## bare cubic TaN(100), distorted, surface N atom (bonded to 4 Ta, and to Zn of the adsorbate; 0.2 Å above the adsorbate-free surface's top heavy atom) beside intact adsorbed ZnEt2, coverage 0.65 per nm²
PBEsol ΔSCF on r2SCAN+rVV10 geometries results
remark: its lab check passed, but had no case like this; the thin slab distorts; the surface is metastable, as it has a lower form; the slab is probably too thin, so it may be 0.4 eV off
N 1s BE (vs. EF, one-point calibration to experiment): 397.95 eV
binding energy offset of the nitrogen 1s photoemission peak from the substrate's own peak: -0.69 eV

## N_O near the a-SiO2/a-InGaZnO4 interface (model 2), 3.5 Å into the amorphous InGaZnO4 from interface 2
TASK results
remark: one site in one model; one charge is only metastable; the glass itself may hold the carrier; includes a wider rearrangement of the stack; the same calculation in HSE06 missed its lab check
trap energy ET − EV for the +1/0 transition, with respect to the a-InGaZnO4 valence band: -0.61 eV

## rutile SnO2 in P42/mnm, Li on Sn's site, charge -3
HSE06 (partly with r2SCAN force constants) + T-matrix results
remark: not checked against measurements; the defect's scattering is probably a little low; a charged defect's resonance can depend on the cell's size
lowest resonance frequency in phonon scattering from the phase shifts, including broad resonances: 3.1 THz

## zinc blende SiC, Rh dopant on a Si site, net spin 1 μB at charge 0 and 2 μB at charge -1
HSE results
remark: the carrier changes its orbital on the way; such barriers missed their lab check, and real ones can be far lower
classical barrier to electron trapping by the defect in charge state 0, from configuration-coordinate curves: 0.05 eV
Marcus barrier for electron capture in charge state 0: 0.05 eV

## OH-terminated m-HfO2(001) (7.6 bridging OH nm⁻²), intact adsorbed AlCl3, coverage 0.95 per nm²
r2SCAN on r2SCAN+rVV10 geometries results
remark: at best metastable, as a reacted form is lower
ΔE_vac relative to the adsorbate-free surface: 0.74 eV

## Ag diffusion along the Σ3 (111)[1-10] symmetric tilt grain boundary in fcc Cu
GGA-PBEsol results
remark: the same calculation in r2SCAN missed its lab check
diffusion activation energy along [1-10], including any defect formation: 1.90 eV
diffusion activation energy along [11-2], including any defect formation: 1.90 eV
minimum activation energy over directions, referenced to bulk diffusion: -0.02 eV
Qgb − Qv + E_seg (minimum over directions, E_seg < 0 for segregation): -0.02 eV

## ordered Mg0.5Zn0.5Se in P-4m2, Ir dopant on a Mg site, an ordered alloy
r2SCAN+rVV10 results
Bader charge of the Ir atom in charge state +2: 0.32 e
Bader charge of the Ir atom in charge state +1: 0.30 e
Bader charge of the Ir atom in charge state 0: 0.24 e
Bader charge of the Ir atom in charge state -1: -0.01 e

## polar orthorhombic (Pca2_1) HfO2, Al on 3.12% of cation sites, Y on 3.12% of cation sites, compensating O vacancies on 1.56% of O sites, stress-free, one quasi-random Hf30AlYO63 cell, single domain, axis 1 the long one and 3 along the polarization as counted from fluorite
r²SCAN results
remark: not checked against measurements
elastic constant C44: 87 GPa
elastic constant C55: 75 GPa
elastic constant C66: 119 GPa

## CoAl in Pm-3m, under a constant hydrostatic tension of 2 GPa, in tension along [111], other stresses relaxed, stress and strain counted from the hydrostatic state
GGA-PBEsol results
true axial stress σt under 15% tensile strain: 26.2 GPa
true axial stress σt under 17.5% tensile strain: 27.2 GPa
true axial stress σt under 20% tensile strain: 27.8 GPa
true axial stress σt under 22.5% tensile strain: 28.2 GPa
true axial stress σt under 25% tensile strain: 28.3 GPa
true axial stress σt under 27.5% tensile strain: 28.1 GPa

## five-coordinate site of α-AlF3(01-12), reaction Al* + 3 F* + iPrOH(g) → Al vacancy + AlF2(OiPr)(g) + HF(g) at a top Al atom (originally bonded to 5 F), 1.92 nm² cell
HSE06-D3(BJ)//r2SCAN+rVV10 results
remark: r2SCAN+rVV10 missed its lab check on which materials etch
overall reaction energy per atom removed: 5.66 eV

## FeSi-type RuSi in P2_13, Pd at an interstitial site
DD-RSH-CAM results
remark: a lower state may be missing; a further charge may be stable; this method missed its lab check
q_max (stable charge states): 0.00 e

## hydroxylated h-La2O3(0001) with 10.0 OH nm⁻², O atom (in AlClHO; bonded to H and Al; accepting an H bond from O) of the adsorbed product of the step O-AlCl2* + H2O → O-AlCl(OH)* + HCl (earlier: AlCl3 monomer binds at O-H and loses Cl as HCl), coverage 0.83 per nm²
r2SCAN+rVV10 results
remark: one of several forms of this termination; the surface is metastable, as it has a lower form; the product may have lower forms
internuclear distance of the oxygen-hydrogen bond: 0.96 Å
internuclear distance of the oxygen-aluminum bond: 1.73 Å
d(H···A) of the H-bond accepted from O: 2.05 Å
height above the topmost non-hydrogen atom of the adsorbate-free surface: 2.1 Å

## protonolysis reaction Rh(CH2CHCH2)3(g) + CH3SH(g) → Rh(CH2CHCH2)2(CH3S)(g) + CH3CHCH2(g)
ωB97M-V//ωB97X-D3(BJ) results
remark: this method missed its lab check on activation energies
ΔH‡(298 K) relative to separated reactants on the singlet surface: 28.6 kJ/mol

## BN in F-43m, interstitial C, charge -1, 1 unpaired electron, no free-carrier scattering
HSE06 (partly with r2SCAN force constants) + T-matrix and Boltzmann transport results
remark: the same calculation in r2SCAN missed its lab check on dopants that give free carriers; the defect's scattering is probably a little low; leaves out scattering by the defect's spin or reorientation; from a small supercell, whose images affect the defect strongly
defect concentration for a 10% reduction in lattice thermal conductivity at 300 K: 4.9e+18 per cm³
defect concentration for a 50% reduction in lattice thermal conductivity at 300 K: 8e+19 per cm³

## a Si dangling bond (backed by three Si) with B in place of the Si near the interface of Al2O3 on Si(001), 0.9 Å into the Si from interface 1, the upper (001) face of Si against Al2O3
HSE results
remark: one site in one model
net spin polarization N↑ − N↓ in charge state -2: 0.00 μB
length of the shortest bond formed by the B atom, with Si, charge state -2: 2.004 Å
IAO atomic charge of B for the defect in charge state -2: -0.96 e

## the reaction AlI3* → AlI2* + I* on Al/Ni-terminated NiAl(110) precovered with 8.5 CO per nm², 0.94 nm² cell
rev-vdW-DF2 results
remark: this method missed its lab check on clean surfaces' barriers
energy barrier for the surface reaction from the adsorbed initial state: 0.67 eV